Calculated properties

crystal  symmetry  functional  result
SnGeSe3  C2/m, monoclinic  HSE06 hybrid DFT  theoretical least direct gap 0.86 eV; theoretical band gap with spin-orbit coupling 0.77 eV
SbSe2  C2/m, monoclinic  r²SCAN+rVV10  theoretical least direct gap 1.40 eV